Relaxed structures from a DFT study of a Si vacancy near the interface of pseudomorphic Si0.5Ge0.5 on Si(001)

They can include metastable forms and reference structures, such as a clean host or a free molecule. Learned potentials proposed many of the starting structures, and made any amorphous part.

A periodic cell (Ge60Si179, charge +2), relaxed in r2SCAN:
239
Lattice="12.174 0 0 0 12.174 0 0 0 33.1968" pbc="T T T"
Ge 7.922 0.6 0.698
Si 11.597 1.828 0.676
Si 3.05 3.027 0.736
Si 6.677 4.266 0.674
Ge 10.342 5.478 0.674
Ge 1.836 6.675 0.729
Si 5.469 7.967 0.702
Ge 9.122 9.166 0.716
Ge 0.632 10.318 0.713
Si 4.274 11.577 0.738
Ge 0.03 0.032 2.12
Si 3.658 1.213 2.121
Ge 7.257 2.458 2.116
Ge 10.996 3.633 2.106
Si 2.417 4.821 2.121
Ge 6.075 6.108 2.062
Ge 9.788 7.321 2.141
Si 1.231 8.504 2.136
Si 4.897 9.766 2.109
Si 8.484 10.967 2.136
Si 1.868 0.621 3.522
Si 5.451 1.797 3.524
Ge 9.131 3.046 3.529
Si 0.629 4.263 3.526
Ge 4.233 5.477 3.51
Ge 7.902 6.729 3.533
Si 11.639 7.884 3.527
Ge 3.061 9.153 3.518
Si 6.686 10.368 3.519
Ge 10.323 11.565 3.514
Si 6.083 0.003 4.908
Ge 1.226 2.433 4.949
Si 0.026 6.07 4.896
Si 3.65 7.309 4.909
Si 7.287 8.566 4.902
Ge 10.996 9.708 4.913
Si 2.469 11.009 4.912
Ge 9.727 1.216 4.999
Ge 4.866 3.623 4.951
Ge 8.5 4.877 4.973
Si 7.852 0.621 6.333
Ge 1.848 6.663 6.318
Ge 5.477 7.907 6.296
Ge 9.124 9.094 6.325
Ge 0.649 10.422 6.339
Si 4.269 11.601 6.284
Si 11.58 1.819 6.379
Si 3.04 3.059 6.369
Si 6.689 4.224 6.36
Ge 10.398 5.481 6.353
Ge 3.659 1.22 7.749
Si 7.266 2.419 7.723
Si 10.994 3.63 7.731
Ge 1.207 8.527 7.741
Ge 4.854 9.782 7.705
Ge 8.551 10.991 7.727
Si 0.011 0.041 7.788
Si 2.465 4.854 7.753
Ge 6.085 6.057 7.758
Si 9.723 7.284 7.761
Si 5.487 1.867 9.15
Ge 9.132 3.019 9.082
Si 7.925 6.697 9.126
Si 10.384 11.551 9.143
Si 1.824 0.623 9.163
Ge 0.632 4.241 9.161
Si 4.249 5.446 9.154
Ge 11.531 7.905 9.182
Ge 3.039 9.155 9.182
Ge 6.703 10.37 9.152
Si 4.837 3.643 10.54
Ge 8.517 4.873 10.52
Si 2.407 11.001 10.539
Ge 6.112 0.064 10.577
Ge 9.74 1.186 10.552
Si 1.268 2.419 10.575
Si 0.037 6.079 10.564
Ge 3.663 7.266 10.583
Ge 7.316 8.501 10.567
Si 10.919 9.755 10.555
Ge 10.374 5.492 11.945
Ge 0.59 10.367 11.937
Si 7.94 0.621 12.008
Ge 11.607 1.807 11.97
Si 3.056 3.05 11.962
Ge 6.672 4.223 11.956
Si 1.825 6.639 11.967
Si 5.495 7.885 11.968
Si 9.129 9.184 11.959
Ge 4.221 11.605 11.953
Ge 1.22 8.486 13.338
Ge 4.89 9.728 13.339
Si 3.654 1.26 13.356
Si 7.337 2.425 13.378
Ge 10.96 3.655 13.409
Si 2.435 4.849 13.366
Ge 6.061 6.079 13.411
Ge 9.693 7.339 13.364
Si 8.564 10.983 13.358
Si 12.162 12.156 13.388
Ge 1.832 0.617 14.742
Ge 5.488 1.832 14.778
Si 9.105 3.063 14.78
Si 0.637 4.273 14.762
Si 4.218 5.452 14.792
Si 7.91 6.663 14.79
Ge 11.544 7.947 14.799
Ge 3.066 9.078 14.789
Ge 6.738 10.38 14.766
Si 10.361 11.559 14.76
Si 6.091 0.002 16.195
Ge 9.73 1.221 16.165
Ge 1.222 2.465 16.192
Si 4.867 3.67 16.177
Si 8.515 4.862 16.172
Ge 0.008 6.071 16.193
Si 3.656 7.25 16.193
Ge 7.317 8.495 16.188
Si 10.946 9.785 16.186
Ge 2.446 10.951 16.196
Si 6.693 4.262 17.543
Si 7.896 0.598 17.571
Si 11.559 1.836 17.58
Si 3.08 3.054 17.572
Si 10.322 5.46 17.565
Si 1.848 6.695 17.579
Si 5.46 7.89 17.562
Si 9.156 9.14 17.571
Si 0.584 10.355 17.567
Si 4.292 11.568 17.572
Si 12.169 0.006 18.929
Si 3.664 1.218 18.926
Si 7.296 2.431 18.922
Si 10.947 3.657 18.94
Si 2.447 4.868 18.934
Si 6.091 6.079 18.923
Si 9.741 7.306 18.925
Si 1.215 8.527 18.918
Si 4.869 9.727 18.918
Si 8.524 10.951 18.935
Si 1.827 0.616 20.277
Si 5.475 1.819 20.301
Si 9.121 3.04 20.289
Si 0.618 4.266 20.291
Si 4.274 5.47 20.289
Si 7.909 6.698 20.292
Si 11.575 7.907 20.288
Si 3.041 9.135 20.279
Si 6.69 10.334 20.29
Si 10.351 11.567 20.299
Si 1.215 2.433 21.644
Si 8.527 4.873 21.646
Si 3.655 7.305 21.632
Si 2.428 10.959 21.635
Si 9.73 1.215 21.651
Si 4.877 3.651 21.654
Si 0.007 6.097 21.658
Si 7.298 8.529 21.665
Si 10.962 9.725 21.653
Si 6.086 12.151 21.659
Si 7.902 0.603 23.014
Si 11.561 1.825 23.003
Si 3.043 3.045 22.998
Si 6.706 4.261 23.007
Si 10.361 5.477 23.009
Si 1.857 6.709 23.024
Si 5.446 7.908 23.035
Si 9.133 9.127 23.017
Si 0.634 10.344 23.028
Si 4.224 11.551 23.031
Si 3.65 1.227 24.364
Si 7.309 2.438 24.368
Si 10.962 3.648 24.367
Si 2.44 4.866 24.363
Si 6.111 6.089 24.367
Si 9.77 7.307 24.363
Si 1.268 8.529 24.386
Si 4.831 9.73 24.394
Si 8.498 10.948 24.363
Si 12.155 12.168 24.363
Si 1.833 0.567 25.705
Si 5.474 1.848 25.718
Si 9.137 3.042 25.728
Si 0.62 4.246 25.721
Si 4.26 5.521 25.705
Si 7.938 6.704 25.731
Si 11.615 7.919 25.738
Si 6.654 10.344 25.747
Si 10.331 11.556 25.732
Si 6.091 0.023 27.086
Si 9.743 1.216 27.088
Si 1.229 2.415 27.086
Si 4.872 3.678 27.089
Si 8.531 4.87 27.085
Si 0.005 6.074 27.087
Si 3.647 7.349 27.058
Si 7.318 8.526 27.087
Si 10.958 9.735 27.086
Si 2.466 10.918 27.055
Si 7.917 0.615 28.448
Si 11.577 1.82 28.44
Si 3.051 3.049 28.431
Si 6.702 4.269 28.442
Si 10.352 5.477 28.45
Si 1.825 6.736 28.418
Si 5.469 7.945 28.418
Si 0.638 10.323 28.411
Si 4.273 11.544 28.419
Si 9.135 9.135 28.455
Si 0.036 0.002 29.79
Si 3.646 1.215 29.79
Si 7.304 2.436 29.809
Si 10.968 3.651 29.804
Si 2.458 4.888 29.787
Si 6.07 6.088 29.79
Si 9.737 7.304 29.806
Si 1.222 8.533 29.815
Si 4.877 9.743 29.807
Si 8.525 10.965 29.809
Si 0.628 4.27 31.147
Si 10.373 11.567 31.143
Si 1.847 0.603 31.171
Si 5.473 1.822 31.16
Si 9.138 3.041 31.159
Si 4.263 5.491 31.172
Si 7.896 6.71 31.154
Si 11.561 7.92 31.16
Si 3.055 9.137 31.168
Si 6.698 10.355 31.167
Si 9.779 1.224 32.516
Si 1.248 2.445 32.527
Si 4.847 3.646 32.533
Si 8.485 4.859 32.502
Si 0.011 6.094 32.496
Si 3.671 7.323 32.535
Si 7.284 8.526 32.525
Si 10.961 9.751 32.51
Si 2.479 10.961 32.541
Si 6.064 12.17 32.525

A periodic cell (Ge60Si179, net moment 2 μB), relaxed in r2SCAN:
239
Lattice="12.174 0 0 0 12.174 0 0 0 33.1968" pbc="T T T"
Ge 7.897 0.575 0.684
Si 11.582 1.8 0.673
Si 3.033 3.003 0.726
Si 6.656 4.238 0.658
Ge 10.328 5.457 0.661
Ge 1.82 6.656 0.715
Si 5.45 7.947 0.686
Ge 9.101 9.148 0.695
Ge 0.615 10.296 0.7
Si 4.254 11.554 0.725
Ge 6.061 6.088 2.043
Ge 0.018 0.008 2.113
Si 3.645 1.194 2.111
Ge 7.243 2.436 2.102
Ge 10.987 3.615 2.094
Si 2.406 4.802 2.108
Ge 9.773 7.304 2.124
Si 1.218 8.484 2.124
Si 4.883 9.748 2.096
Si 8.47 10.946 2.124
Si 1.856 0.606 3.516
Si 5.438 1.782 3.515
Ge 9.118 3.032 3.517
Si 0.616 4.249 3.516
Ge 4.22 5.466 3.498
Ge 7.886 6.716 3.519
Si 11.623 7.871 3.516
Ge 3.047 9.14 3.51
Si 6.672 10.353 3.51
Ge 10.308 11.548 3.505
Ge 1.218 2.423 4.941
Ge 4.858 3.613 4.941
Si 0.017 6.059 4.886
Si 3.642 7.298 4.901
Si 7.278 8.553 4.893
Ge 10.986 9.695 4.905
Si 2.461 10.997 4.906
Si 6.076 12.166 4.9
Ge 9.719 1.206 4.988
Ge 8.491 4.866 4.96
Si 7.845 0.615 6.327
Ge 10.387 5.476 6.346
Ge 1.838 6.659 6.311
Ge 5.468 7.902 6.29
Ge 9.114 9.087 6.32
Ge 0.638 10.416 6.333
Si 4.261 11.595 6.279
Si 11.57 1.814 6.373
Si 3.032 3.055 6.363
Si 6.682 4.219 6.353
Ge 3.656 1.218 7.745
Si 7.262 2.416 7.718
Si 10.989 3.627 7.725
Si 2.462 4.852 7.747
Ge 1.203 8.525 7.737
Ge 4.852 9.779 7.702
Ge 8.548 10.988 7.722
Si 0.006 0.04 7.784
Ge 6.084 6.054 7.753
Si 9.719 7.281 7.757
Si 5.484 1.87 9.147
Ge 9.128 3.022 9.08
Si 7.922 6.701 9.126
Si 10.379 11.554 9.141
Si 1.819 0.626 9.162
Ge 0.628 4.245 9.157
Si 4.246 5.449 9.151
Ge 11.526 7.91 9.18
Ge 3.035 9.159 9.18
Ge 6.7 10.375 9.152
Si 4.839 3.649 10.538
Ge 8.52 4.879 10.519
Si 2.408 11.008 10.54
Ge 6.112 0.071 10.579
Ge 9.74 1.192 10.553
Si 1.268 2.425 10.573
Si 0.039 6.086 10.562
Ge 3.667 7.273 10.581
Ge 7.321 8.509 10.568
Si 10.921 9.763 10.556
Ge 10.377 5.505 11.947
Ge 0.591 10.38 11.94
Si 7.939 0.633 12.013
Ge 11.606 1.82 11.973
Si 3.056 3.061 11.96
Ge 6.673 4.234 11.957
Si 1.827 6.651 11.966
Si 5.498 7.897 11.97
Si 9.133 9.2 11.965
Ge 4.221 11.616 11.957
Ge 1.228 8.5 13.34
Ge 4.899 9.741 13.344
Si 3.655 1.275 13.359
Si 7.34 2.44 13.384
Ge 10.966 3.672 13.413
Si 2.443 4.864 13.364
Ge 6.07 6.094 13.414
Ge 9.703 7.357 13.367
Si 8.572 11.002 13.368
Si 12.167 12.172 13.392
Ge 1.836 0.638 14.751
Ge 5.487 1.853 14.782
Si 9.108 3.086 14.787
Si 0.646 4.294 14.763
Si 4.224 5.472 14.793
Si 7.921 6.683 14.795
Ge 11.553 7.967 14.805
Ge 3.073 9.096 14.794
Ge 6.746 10.396 14.776
Si 10.37 11.588 14.774
Si 6.097 0.026 16.198
Ge 9.747 1.258 16.183
Ge 1.232 2.493 16.202
Si 4.873 3.697 16.183
Si 8.527 4.888 16.181
Ge 0.027 6.091 16.196
Si 3.667 7.271 16.2
Ge 7.334 8.512 16.2
Si 10.96 9.808 16.194
Ge 2.455 10.971 16.203
Si 6.695 4.297 17.549
Si 7.903 0.628 17.57
Si 11.579 1.886 17.611
Si 3.085 3.091 17.584
Si 10.343 5.482 17.57
Si 1.859 6.724 17.591
Si 5.469 7.913 17.57
Si 9.176 9.16 17.581
Si 0.596 10.38 17.578
Si 4.301 11.593 17.579
Si 0.008 0.037 18.936
Si 3.677 1.252 18.926
Si 7.311 2.469 18.916
Si 6.092 6.109 18.945
Si 9.78 7.319 18.931
Si 1.229 8.554 18.935
Si 4.882 9.751 18.926
Si 8.532 10.98 18.928
Si 10.983 3.718 18.989
Si 2.455 4.906 18.962
Si 1.84 0.655 20.279
Si 5.494 1.855 20.291
Si 9.136 3.069 20.292
Si 4.265 5.513 20.329
Si 7.942 6.712 20.275
Si 11.598 7.931 20.316
Si 3.056 9.162 20.294
Si 6.711 10.357 20.283
Si 10.357 11.592 20.292
Si 0.648 4.364 20.376
Si 6.095 0.014 21.638
Si 9.74 1.237 21.648
Si 7.348 8.534 21.633
Si 2.439 10.994 21.638
Si 1.227 2.473 21.657
Si 4.886 3.677 21.662
Si 8.551 4.897 21.65
Si 3.655 7.357 21.697
Si 10.98 9.762 21.654
Si 0.097 6.231 21.808
Si 7.916 0.612 23.002
Si 11.566 1.843 23
Si 3.048 3.085 23.012
Si 6.722 4.275 23.011
Si 10.38 5.507 23.02
Si 5.531 7.924 22.982
Si 9.157 9.138 23.006
Si 0.633 10.376 22.988
Si 4.265 11.58 22.992
Si 1.925 6.954 23.273
Si 4.816 9.707 24.326
Si 12.154 12.169 24.347
Si 3.639 1.23 24.356
Si 7.307 2.433 24.362
Si 10.962 3.662 24.369
Si 2.444 4.924 24.388
Si 6.093 6.091 24.366
Si 9.757 7.316 24.376
Si 8.494 10.946 24.355
Si 2.873 8.9 25.432
Si 1.812 0.575 25.699
Si 5.476 1.804 25.711
Si 9.134 3.032 25.721
Si 0.619 4.25 25.725
Si 4.288 5.433 25.741
Si 7.921 6.686 25.725
Si 11.574 7.889 25.74
Si 6.653 10.315 25.704
Si 10.329 11.546 25.712
Si 2.365 10.797 26.906
Si 3.607 7.281 27.011
Si 9.726 1.196 27.076
Si 1.214 2.405 27.07
Si 4.881 3.609 27.09
Si 8.519 4.853 27.082
Si 12.165 6.068 27.086
Si 7.283 8.504 27.07
Si 10.94 9.715 27.066
Si 6.06 12.137 27.058
Si 4.195 11.471 28.335
Si 7.887 0.58 28.426
Si 11.559 1.804 28.432
Si 3.037 3.012 28.431
Si 6.696 4.231 28.445
Si 10.338 5.454 28.447
Si 1.823 6.671 28.429
Si 5.437 7.891 28.395
Si 9.107 9.113 28.432
Si 0.603 10.317 28.399
Si 3.618 1.144 29.739
Si 7.289 2.397 29.801
Si 10.948 3.623 29.802
Si 2.432 4.845 29.79
Si 6.053 6.066 29.773
Si 9.716 7.286 29.791
Si 1.206 8.505 29.78
Si 4.841 9.708 29.758
Si 8.502 10.94 29.794
Si 0.009 12.146 29.775
Si 5.437 1.777 31.128
Si 7.876 6.68 31.141
Si 11.55 7.899 31.137
Si 3.033 9.11 31.145
Si 6.66 10.327 31.133
Si 10.349 11.548 31.133
Si 1.825 0.576 31.155
Si 9.119 3.008 31.156
Si 0.61 4.232 31.151
Si 4.247 5.455 31.162
Si 9.761 1.193 32.513
Si 1.229 2.41 32.521
Si 4.83 3.609 32.511
Si 8.469 4.836 32.491
Si 12.169 6.072 32.48
Si 3.656 7.297 32.514
Si 7.26 8.505 32.501
Si 10.945 9.727 32.492
Si 2.461 10.934 32.522
Si 6.041 12.14 32.504

A periodic cell (Ge60Si179, charge -2, net moment 2 μB), relaxed in r2SCAN:
239
Lattice="12.174 0 0 0 12.174 0 0 0 33.1968" pbc="T T T"
Ge 7.91 0.597 0.669
Si 11.59 1.819 0.661
Si 3.039 3.022 0.717
Si 6.667 4.262 0.651
Ge 10.343 5.472 0.653
Ge 1.83 6.672 0.705
Si 5.462 7.964 0.673
Ge 9.113 9.165 0.684
Ge 0.626 10.31 0.688
Si 4.263 11.572 0.714
Ge 6.071 6.107 2.038
Ge 0.024 0.021 2.1
Si 3.649 1.208 2.103
Ge 7.247 2.452 2.092
Ge 10.995 3.63 2.088
Si 2.41 4.817 2.102
Ge 9.783 7.319 2.116
Si 1.225 8.497 2.116
Si 4.891 9.762 2.086
Si 8.479 10.964 2.112
Si 1.86 0.615 3.508
Si 5.443 1.793 3.508
Ge 9.123 3.043 3.51
Si 0.623 4.259 3.514
Ge 4.227 5.477 3.491
Ge 7.896 6.729 3.515
Si 11.631 7.881 3.511
Ge 3.055 9.149 3.502
Si 6.681 10.365 3.501
Ge 10.316 11.558 3.498
Si 6.079 -0.001 4.894
Ge 1.221 2.429 4.939
Ge 4.861 3.621 4.937
Si 0.02 6.066 4.884
Si 3.646 7.306 4.896
Si 7.284 8.563 4.889
Ge 10.989 9.703 4.901
Si 2.465 11.005 4.901
Ge 9.721 1.214 4.983
Ge 8.494 4.873 4.957
Si 7.848 0.618 6.325
Ge 10.39 5.479 6.344
Ge 1.842 6.662 6.31
Ge 5.472 7.906 6.287
Ge 9.118 9.091 6.319
Ge 0.642 10.42 6.331
Si 4.265 11.598 6.276
Si 11.572 1.817 6.372
Si 3.035 3.057 6.362
Si 6.684 4.221 6.351
Ge 3.656 1.218 7.745
Si 7.261 2.416 7.717
Si 10.988 3.628 7.726
Si 2.462 4.852 7.748
Ge 1.202 8.525 7.738
Ge 4.851 9.779 7.701
Ge 8.547 10.989 7.723
Si 0.005 0.04 7.784
Ge 6.082 6.054 7.753
Si 9.717 7.281 7.757
Si 5.484 1.866 9.15
Ge 9.126 3.018 9.083
Si 7.92 6.696 9.128
Si 10.378 11.551 9.144
Si 1.819 0.622 9.163
Ge 0.626 4.241 9.16
Si 4.245 5.445 9.154
Ge 11.524 7.905 9.183
Ge 3.034 9.154 9.181
Ge 6.698 10.37 9.154
Si 4.835 3.643 10.543
Ge 8.514 4.873 10.525
Si 2.403 11.001 10.543
Ge 6.107 0.064 10.583
Ge 9.736 1.185 10.558
Si 1.265 2.418 10.576
Si 0.033 6.079 10.568
Ge 3.661 7.265 10.587
Ge 7.313 8.499 10.573
Si 10.915 9.756 10.559
Ge 0.586 10.367 11.944
Si 7.934 0.622 12.019
Ge 11.604 1.809 11.978
Si 3.052 3.05 11.967
Ge 6.667 4.223 11.967
Ge 10.371 5.494 11.956
Si 1.821 6.64 11.975
Si 5.491 7.885 11.979
Si 9.125 9.187 11.969
Ge 4.215 11.604 11.963
Si 3.645 1.26 13.366
Si 7.333 2.425 13.393
Ge 10.961 3.656 13.421
Si 2.435 4.85 13.374
Ge 6.058 6.079 13.427
Ge 9.692 7.345 13.378
Ge 1.218 8.487 13.351
Ge 4.888 9.727 13.355
Si 8.56 10.985 13.373
Si 12.159 12.156 13.398
Ge 1.826 0.619 14.76
Ge 5.478 1.833 14.792
Si 9.104 3.064 14.795
Si 0.639 4.276 14.776
Si 4.212 5.45 14.812
Si 7.908 6.668 14.809
Ge 11.543 7.949 14.818
Ge 3.062 9.079 14.808
Ge 6.735 10.379 14.789
Si 10.359 11.564 14.776
Si 6.08 0.006 16.215
Ge 9.734 1.226 16.187
Ge 1.22 2.469 16.213
Si 4.857 3.667 16.203
Si 8.521 4.867 16.185
Ge 0.015 6.072 16.212
Si 3.652 7.251 16.215
Ge 7.316 8.495 16.219
Si 10.946 9.79 16.206
Ge 2.439 10.952 16.22
Si 7.891 0.603 17.582
Si 11.564 1.845 17.615
Si 3.07 3.049 17.609
Si 6.691 4.272 17.552
Si 10.328 5.463 17.583
Si 1.847 6.702 17.611
Si 5.449 7.896 17.593
Si 9.162 9.141 17.596
Si 0.581 10.353 17.598
Si 4.283 11.569 17.6
Si 7.297 2.444 18.928
Si 6.086 6.079 18.944
Si 8.519 10.96 18.948
Si 12.169 0.008 18.962
Si 3.64 1.203 18.971
Si 10.966 3.675 18.977
Si 2.444 4.872 18.969
Si 9.771 7.304 18.95
Si 1.212 8.529 18.961
Si 4.845 9.73 18.956
Si 5.478 1.827 20.303
Si 9.123 3.05 20.302
Si 4.265 5.49 20.324
Si 7.923 6.7 20.285
Si 11.581 7.912 20.346
Si 3.026 9.133 20.343
Si 6.687 10.339 20.293
Si 10.346 11.559 20.318
Si 1.816 0.564 20.354
Si 0.619 4.315 20.358
Si 7.306 8.519 21.648
Si 9.729 1.22 21.659
Si 1.215 2.437 21.66
Si 4.874 3.653 21.664
Si 8.545 4.886 21.66
Si 3.618 7.293 21.703
Si 10.987 9.755 21.701
Si 6.062 12.162 21.657
Si 0.106 6.167 21.779
Si 2.332 10.884 21.771
Si 7.897 0.6 23.009
Si 11.559 1.825 23.017
Si 3.042 3.05 23.019
Si 6.71 4.27 23.011
Si 10.377 5.517 23.017
Si 5.483 7.913 22.993
Si 9.126 9.129 22.996
Si 4.232 11.53 23.013
Si 1.867 6.933 23.248
Si 0.571 10.124 23.241
Si 2.445 4.915 24.335
Si 12.156 12.135 24.334
Si 3.638 1.202 24.356
Si 7.304 2.434 24.363
Si 10.966 3.67 24.361
Si 6.094 6.094 24.365
Si 9.786 7.346 24.384
Si 4.821 9.697 24.377
Si 8.511 10.949 24.364
Si 11.741 8.088 25.492
Si 2.858 8.953 25.472
Si 1.802 0.58 25.701
Si 5.47 1.814 25.709
Si 9.135 3.053 25.714
Si 0.626 4.296 25.706
Si 4.267 5.463 25.72
Si 7.934 6.708 25.704
Si 6.67 10.329 25.701
Si 10.336 11.577 25.722
Si 2.415 10.833 26.937
Si 1.216 2.438 27.047
Si 0.011 6.211 26.953
Si 3.638 7.33 27.009
Si 10.957 9.714 27.021
Si 9.726 1.224 27.075
Si 4.88 3.64 27.07
Si 8.531 4.883 27.068
Si 7.301 8.519 27.069
Si 6.07 12.154 27.061
Si 7.894 0.604 28.424
Si 11.57 1.832 28.418
Si 3.04 3.039 28.417
Si 6.705 4.256 28.428
Si 10.392 5.519 28.37
Si 1.825 6.707 28.382
Si 5.458 7.901 28.396
Si 9.136 9.137 28.409
Si 0.609 10.344 28.375
Si 4.207 11.52 28.358
Si 3.64 1.187 29.748
Si 7.296 2.426 29.792
Si 10.967 3.677 29.755
Si 2.43 4.883 29.759
Si 6.074 6.086 29.773
Si 9.735 7.305 29.766
Si 1.216 8.531 29.755
Si 4.858 9.73 29.751
Si 8.518 10.955 29.78
Si 0.018 12.167 29.759
Si 1.833 0.6 31.143
Si 5.451 1.815 31.134
Si 9.14 3.046 31.125
Si 0.621 4.258 31.13
Si 4.251 5.479 31.142
Si 7.902 6.695 31.13
Si 11.565 7.92 31.118
Si 3.042 9.13 31.128
Si 6.675 10.348 31.123
Si 10.361 11.572 31.12
Si 9.773 1.224 32.49
Si 1.235 2.433 32.507
Si 4.837 3.642 32.509
Si 8.485 4.855 32.483
Si 0.006 6.093 32.466
Si 3.664 7.318 32.5
Si 7.275 8.522 32.487
Si 10.957 9.745 32.476
Si 2.471 10.954 32.507
Si 6.051 12.161 32.494
